amorphous oxide of Ga and Zn in the atomic ratio 1:2, Zn atom (bonded to 3 O and 1 H; to 4 O without the defect; 1.94 Å from the defect) at an O vacancy holding one H (charge +1; as H on metal; the missing O was bonded to 1 Ga and 2 Zn; nearest metals Ga at 1.8 Å, Zn at 1.9 Å, Zn at 2.4 Å, Zn at 3.3 Å and Zn at 3.4 Å) | r²SCAN (remark: not checked against measurements; a learned potential made the glass; without the cell's charged background, about 0.2 eV higher per unit of positive charge; with the core hole its sign may differ) | initial-state Zn 1s binding-energy shift (relative to its element's mean in the defect-free film) 0.90 eV | initial-state Zn 1s binding-energy shift (relative to the same atom without the defect) 1.00 eV
amorphous In-Zn oxide (In:Zn = 1:2), Zn atom (neighbours O at 2.03, 2.06, 2.11 and 2.28 Å; H at 1.65 Å; nearest metal Zn at 2.80 Å; 1.65 Å from the defect) at an O vacancy holding one H (charge -1; as H on metal; the missing O was bonded to 4 Zn; nearest metals Zn at 1.7 Å, Zn at 1.8 Å, Zn at 2.3 Å, Zn at 3.2 Å and Zn at 3.4 Å) | r²SCAN (remark: not checked against measurements; a learned potential made the glass; it may ionize in a larger cell; metals trap two of the electrons, and in HSE06 such forms are almost never as stable as charge +1; includes a lasting rearrangement of the glass; without the cell's charged background, about 0.2 eV higher per unit of positive charge; with the core hole its sign may differ) | initial-state Zn 1s binding-energy shift (relative to its element's mean in the defect-free film) 0.47 eV | initial-state Zn 1s binding-energy shift (relative to the same atom without the defect) 0.54 eV
amorphous In-Ga-Zn oxide (In:Ga:Zn = 1:2:1), Zn atom (neighbours O at 1.99, 1.99, 2.01 and 2.08 Å; nearest metal Ga at 2.80 Å; 2.92 Å from the defect) at interstitial H (charge +1; as a hydroxyl; nearest metals Ga at 2.5 Å, Ga at 2.5 Å, Zn at 2.9 Å, In at 3.0 Å and In at 4.0 Å) | r²SCAN (remark: not checked against measurements; a learned potential made the glass; includes a lasting rearrangement of the glass; without the cell's charged background, about 0.2 eV higher per unit of positive charge; with the core hole its sign may differ) | initial-state Zn 1s binding-energy shift (relative to its element's mean in the defect-free film) 0.42 eV | initial-state Zn 1s binding-energy shift (relative to the same atom without the defect) 0.33 eV
amorphous In-Zn oxide (In:Zn = 1:1), Zn atom (bonded to 4 O; 3.59 Å from the defect) at an O vacancy (charge +2; the missing O was bonded to 1 In and 2 Zn; nearest metals Zn at 2.0 Å, Zn at 2.1 Å, In at 2.2 Å, Zn at 3.4 Å and Zn at 3.6 Å) | r²SCAN (remark: not checked against measurements; a learned potential made the glass; without the cell's charged background, about 0.2 eV higher per unit of positive charge; with the core hole its sign may differ) | initial-state Zn 1s binding-energy shift (relative to its element's mean in the defect-free film) 0.04 eV | initial-state Zn 1s binding-energy shift (relative to the same atom without the defect) -0.08 eV
amorphous oxide of In and Zn in the atomic ratio 2:1, Zn atom (bonded to 4 O; 3.65 Å from the defect) at an O vacancy holding one H (charge +1; as H on metal; the missing O was bonded to 3 In; nearest metals In at 1.7 Å, In at 2.0 Å, In at 3.3 Å, Zn at 3.5 Å and In at 3.6 Å) | r²SCAN (remark: not checked against measurements; a learned potential made the glass; includes a lasting rearrangement of the glass; without the cell's charged background, about 0.2 eV higher per unit of positive charge; with the core hole its sign may differ) | initial-state Zn 1s binding-energy shift (relative to its element's mean in the defect-free film) -0.10 eV | initial-state Zn 1s binding-energy shift (relative to the same atom without the defect) -0.07 eV
amorphous oxide of Ga and Zn in the atomic ratio 1:5, Zn atom (bonded to 4 O; 2.56 Å from the defect) at interstitial H (charge -1; as a hydroxyl; nearest metals Zn at 2.3 Å, Zn at 2.4 Å, Zn at 2.6 Å, Ga at 2.6 Å and Zn at 2.6 Å) | r²SCAN (remark: not checked against measurements; a learned potential made the glass; metals trap two of the electrons, and in HSE06 such forms are almost never as stable as charge +1; includes a lasting rearrangement of the glass; without the cell's charged background, about 0.2 eV higher per unit of positive charge; with the core hole its sign may differ) | initial-state Zn 1s binding-energy shift (relative to its element's mean in the defect-free film) -0.22 eV | initial-state Zn 1s binding-energy shift (relative to the same atom without the defect) -0.58 eV
amorphous oxide of In and Zn in the atomic ratio 1:3, Zn atom (bonded to 3 O; to 4 O without the defect; 1.47 Å from the defect) at an O vacancy with one H 3.0 Å away (charge -1; as H on metal; the missing O was bonded to 1 In and 3 Zn; the metals nearest to the vacant site are Zn at 1.4 Å, Zn at 1.5 Å, In at 2.1 Å, Zn at 2.5 Å and Zn at 3.2 Å) | r²SCAN (remark: not checked against measurements; a learned potential made the glass; it may ionize in a larger cell; metals trap two of the electrons, and in HSE06 such forms are almost never as stable as charge +1; without the cell's charged background, about 0.2 eV higher per unit of positive charge; with the core hole its sign may differ) | initial-state Zn 1s binding-energy shift (relative to its element's mean in the defect-free film) 0.55 eV | initial-state Zn 1s binding-energy shift (relative to the same atom without the defect) 0.82 eV
amorphous indium gallium zinc oxide with an atomic ratio of In:Ga:Zn = 1:3:2, Zn atom (bonded to 4 O; 2.92 Å from the defect) at an O vacancy (charge +2; the missing O was bonded to 1 In and 2 Ga; nearest metals Ga at 2.4 Å, In at 2.5 Å, Ga at 2.5 Å, Zn at 2.9 Å and Zn at 3.3 Å) | r²SCAN (remark: not checked against measurements; a learned potential made the glass; without the cell's charged background, about 0.2 eV higher per unit of positive charge; with the core hole its sign may differ) | initial-state Zn 1s binding-energy shift (relative to its element's mean in the defect-free film) -0.25 eV | initial-state Zn 1s binding-energy shift (relative to the same atom without the defect) 0.14 eV
amorphous oxide of Ga and Zn in the atomic ratio 1:1, Zn atom (bonded to 3 O; to 4 O without the defect; 2.27 Å from the defect) at an O vacancy (charge +2; the missing O was bonded to 4 Zn; nearest metals Zn at 2.3 Å, Zn at 2.5 Å, Zn at 2.7 Å, Zn at 2.7 Å and Ga at 3.3 Å) | r²SCAN (remark: not checked against measurements; a learned potential made the glass; without the cell's charged background, about 0.2 eV higher per unit of positive charge; with the core hole its sign may differ) | initial-state Zn 1s binding-energy shift (relative to its element's mean in the defect-free film) 0.94 eV | initial-state Zn 1s binding-energy shift (relative to the same atom without the defect) 0.56 eV
reduced-density amorphous InGaZnO<sub>4</sub> (ρ = 4.75 g cm⁻³), Zn atom (bonded to 4 O; to 3 O without the defect; 2.58 Å from the defect) at interstitial H (charge +1; as a hydroxyl; nearest metals Ga at 2.4 Å, Zn at 2.6 Å, In at 2.7 Å, Ga at 3.2 Å and Zn at 3.3 Å) | r²SCAN (remark: not checked against measurements; a learned potential made the glass; includes a lasting rearrangement of the glass; without the cell's charged background, about 0.2 eV higher per unit of positive charge; with the core hole its sign may differ) | initial-state Zn 1s binding-energy shift (relative to its element's mean in the defect-free film) 0.01 eV | initial-state Zn 1s binding-energy shift (relative to the same atom without the defect) -0.80 eV
amorphous In-Zn oxide (In:Zn = 1:5), Zn atom (bonded to 4 O and 1 H; to 4 O without the defect; 2.05 Å from the defect) at interstitial H (charge -1; as H on metal; nearest metals Zn at 1.6 Å, Zn at 1.9 Å, Zn at 2.1 Å, Zn at 3.0 Å and Zn at 3.1 Å) | r²SCAN (remark: not checked against measurements; a learned potential made the glass; usually not the lowest form at this charge; without the cell's charged background, about 0.2 eV higher per unit of positive charge; with the core hole its sign may differ) | initial-state Zn 1s binding-energy shift (relative to its element's mean in the defect-free film) -0.20 eV | initial-state Zn 1s binding-energy shift (relative to the same atom without the defect) -0.33 eV
amorphous In-Ga-Zn oxide (In:Ga:Zn = 4:1:1), Zn atom (bonded to 3 O; to 4 O without the defect; 2.43 Å from the defect) at interstitial H (charge -1; as a hydroxyl; nearest metals Zn at 2.4 Å, In at 2.5 Å, Zn at 2.7 Å, In at 2.8 Å and In at 3.0 Å) | r²SCAN (remark: not checked against measurements; a learned potential made the glass; it may ionize in a larger cell; metals trap two of the electrons, and in HSE06 such forms are almost never as stable as charge +1; without the cell's charged background, about 0.2 eV higher per unit of positive charge; with the core hole its sign may differ) | initial-state Zn 1s binding-energy shift (relative to its element's mean in the defect-free film) 0.79 eV | initial-state Zn 1s binding-energy shift (relative to the same atom without the defect) 0.60 eV
amorphous indium gallium zinc oxide with an atomic ratio of In:Ga:Zn = 5:1:3, Zn atom (bonded to 4 O; 3.77 Å from the defect) at interstitial H (charge -1; as H on metal; nearest metals In at 2.0 Å, In at 2.0 Å, Zn at 2.6 Å, Zn at 3.0 Å and Ga at 3.2 Å) | r²SCAN (remark: not checked against measurements; a learned potential made the glass; usually not the lowest form at this charge; without the cell's charged background, about 0.2 eV higher per unit of positive charge; with the core hole its sign may differ) | initial-state Zn 1s binding-energy shift (relative to its element's mean in the defect-free film) -0.08 eV | initial-state Zn 1s binding-energy shift (relative to the same atom without the defect) -0.01 eV
amorphous indium gallium zinc oxide with an atomic ratio of In:Ga:Zn = 1:3:6, Zn atom (bonded to 4 O; 3.29 Å from the defect) at an O vacancy (charge +2; the missing O was bonded to 2 Ga and 1 Zn; nearest metals Ga at 1.6 Å, Ga at 2.0 Å, Zn at 2.4 Å, Ga at 3.3 Å and Zn at 3.3 Å) | r²SCAN (remark: not checked against measurements; a learned potential made the glass; includes a lasting rearrangement of the glass; without the cell's charged background, about 0.2 eV higher per unit of positive charge; with the core hole its sign may differ) | initial-state Zn 1s binding-energy shift (relative to its element's mean in the defect-free film) 0.17 eV | initial-state Zn 1s binding-energy shift (relative to the same atom without the defect) 0.00 eV
amorphous indium gallium zinc oxide with an atomic ratio of In:Ga:Zn = 1:1:4, Zn atom (neighbours O at 1.94 and 1.95 Å; H at 1.75 Å; nearest metal Zn at 2.67 Å; 1.56 Å from the defect) at an O vacancy holding one H (charge -1; as H on metal; the missing O was bonded to 1 In and 2 Zn; nearest metals Zn at 1.6 Å, Zn at 1.8 Å, In at 1.8 Å, In at 2.8 Å and Zn at 2.8 Å) | r²SCAN (remark: not checked against measurements; a learned potential made the glass; metals trap two of the electrons, and in HSE06 such forms are almost never as stable as charge +1; without the cell's charged background, about 0.2 eV higher per unit of positive charge; with the core hole its sign may differ) | initial-state Zn 1s binding-energy shift (relative to its element's mean in the defect-free film) 1.20 eV | initial-state Zn 1s binding-energy shift (relative to the same atom without the defect) 1.31 eV
amorphous indium gallium zinc oxide with an atomic ratio of In:Ga:Zn = 1:1:2, Zn atom (bonded to 3 O; to 4 O without the defect; 3.37 Å from the defect) at an O vacancy holding one H (charge -1; as H on metal; the missing O was bonded to 1 In, 1 Ga and 1 Zn; nearest metals Ga at 1.7 Å, In at 2.2 Å, Zn at 2.4 Å, Zn at 3.1 Å and Zn at 3.2 Å) | r²SCAN (remark: not checked against measurements; a learned potential made the glass; it may ionize in a larger cell; metals trap two of the electrons, and in HSE06 such forms are almost never as stable as charge +1; without the cell's charged background, about 0.2 eV higher per unit of positive charge; with the core hole its sign may differ) | initial-state Zn 1s binding-energy shift (relative to its element's mean in the defect-free film) 0.21 eV | initial-state Zn 1s binding-energy shift (relative to the same atom without the defect) 0.08 eV
amorphous In-Ga-Zn oxide (In:Ga:Zn = 3:1:1), Zn atom (bonded to 4 O; 3.66 Å from the defect) at an O vacancy (charge 0; the missing O was bonded to 2 In and 2 Zn; nearest metals Zn at 1.6 Å, Zn at 1.8 Å, In at 1.8 Å, In at 2.5 Å and Zn at 3.7 Å) | r²SCAN (remark: not checked against measurements; a learned potential made the glass; with the core hole its sign may differ) | initial-state Zn 1s binding-energy shift (relative to its element's mean in the defect-free film) 0.10 eV | initial-state Zn 1s binding-energy shift (relative to the same atom without the defect) 0.10 eV
amorphous indium gallium zinc oxide with an atomic ratio of In:Ga:Zn = 5:1:6, Zn atom (bonded to 4 O; 2.35 Å from the defect) at interstitial H (charge -1; as a hydroxyl; nearest metals Zn at 2.3 Å, Zn at 2.4 Å, Zn at 2.5 Å, In at 2.9 Å and Zn at 2.9 Å) | r²SCAN (remark: not checked against measurements; a learned potential made the glass; it may ionize in a larger cell; metals trap two of the electrons, and in HSE06 such forms are almost never as stable as charge +1; includes a lasting rearrangement of the glass; without the cell's charged background, about 0.2 eV higher per unit of positive charge; with the core hole its sign may differ) | initial-state Zn 1s binding-energy shift (relative to its element's mean in the defect-free film) 0.33 eV | initial-state Zn 1s binding-energy shift (relative to the same atom without the defect) -0.57 eV
amorphous indium gallium zinc oxide with an atomic ratio of In:Ga:Zn = 2:1:2, Zn atom (bonded to 5 O; 2.83 Å from the defect) at two interstitial H from a split H2 (charge 0; as one H on metal and a hydroxyl; the metals nearest to either H are Zn at 1.6 Å, In at 2.7 Å, In at 2.8 Å, Zn at 2.8 Å and In at 3.1 Å) | r²SCAN (remark: not checked against measurements; a learned potential made the glass; with the core hole its sign may differ) | initial-state Zn 1s binding-energy shift (relative to its element's mean in the defect-free film) 0.01 eV | initial-state Zn 1s binding-energy shift (relative to the same atom without the defect) 0.28 eV
amorphous oxide of In and Zn in the atomic ratio 5:1, Zn atom (bonded to 3 O; to 4 O without the defect; 1.93 Å from the defect) at an O vacancy with one H 2.8 Å away (charge -1; as H on metal; the missing O was bonded to 2 In and 1 Zn; the metals nearest to the vacant site are In at 1.8 Å, Zn at 1.9 Å, In at 2.5 Å, Zn at 2.7 Å and In at 3.6 Å) | r²SCAN (remark: not checked against measurements; a learned potential made the glass; it may ionize in a larger cell; metals trap two of the electrons, and in HSE06 such forms are almost never as stable as charge +1; without the cell's charged background, about 0.2 eV higher per unit of positive charge; with the core hole its sign may differ) | initial-state Zn 1s binding-energy shift (relative to its element's mean in the defect-free film) 0.55 eV | initial-state Zn 1s binding-energy shift (relative to the same atom without the defect) 0.64 eV
amorphous indium gallium zinc oxide with an atomic ratio of In:Ga:Zn = 2:3:1, Zn atom (neighbours O at 1.94, 1.99, 2.02 and 2.08 Å; nearest metal Ga at 3.08 Å; 3.8 Å from the defect) at an O vacancy (charge +2; the missing O was bonded to 1 In, 2 Ga and 1 Zn; nearest metals In at 2.0 Å, Ga at 2.0 Å, Zn at 2.2 Å, Ga at 2.4 Å and Ga at 3.4 Å) | r²SCAN (remark: not checked against measurements; a learned potential made the glass; includes a lasting rearrangement of the glass; without the cell's charged background, about 0.2 eV higher per unit of positive charge; with the core hole its sign may differ) | initial-state Zn 1s binding-energy shift (relative to its element's mean in the defect-free film) 0.06 eV | initial-state Zn 1s binding-energy shift (relative to the same atom without the defect) 0.60 eV
amorphous oxide of Ga and Zn in the atomic ratio 2:1, Zn atom (bonded to 4 O; 3.29 Å from the defect) at interstitial H (charge -1; as H on metal; nearest metals Ga at 1.5 Å, Ga at 3.3 Å, Zn at 3.3 Å, Ga at 3.3 Å and Ga at 3.4 Å) | r²SCAN (remark: not checked against measurements; a learned potential made the glass; usually not the lowest form at this charge; includes a lasting rearrangement of the glass; without the cell's charged background, about 0.2 eV higher per unit of positive charge; with the core hole its sign may differ) | initial-state Zn 1s binding-energy shift (relative to its element's mean in the defect-free film) 0.79 eV | initial-state Zn 1s binding-energy shift (relative to the same atom without the defect) 0.67 eV
amorphous oxide of Ga and Zn in the atomic ratio 5:1, Zn atom (bonded to 4 O; 3.66 Å from the defect) at an O vacancy holding two H (charge 0; as two H on metals; the missing O was bonded to 2 Ga and 1 Zn; nearest metals Ga at 1.7 Å, Ga at 1.9 Å, Zn at 2.0 Å, Ga at 3.0 Å and Ga at 3.2 Å) | r²SCAN (remark: not checked against measurements; a learned potential made the glass; with the core hole its sign may differ) | initial-state Zn 1s binding-energy shift (relative to its element's mean in the defect-free film) -0.05 eV | initial-state Zn 1s binding-energy shift (relative to the same atom without the defect) -0.39 eV
amorphous indium gallium zinc oxide with an atomic ratio of In:Ga:Zn = 2:1:3, Zn atom (bonded to 4 O; 3.10 Å from the defect) at interstitial H (charge +1; as a hydroxyl; nearest metals Ga at 2.5 Å, In at 2.5 Å, Ga at 2.8 Å, Zn at 2.9 Å and In at 2.9 Å) | r²SCAN (remark: not checked against measurements; a learned potential made the glass; without the cell's charged background, about 0.2 eV higher per unit of positive charge; with the core hole its sign may differ) | initial-state Zn 1s binding-energy shift (relative to its element's mean in the defect-free film) -0.09 eV | initial-state Zn 1s binding-energy shift (relative to the same atom without the defect) 0.09 eV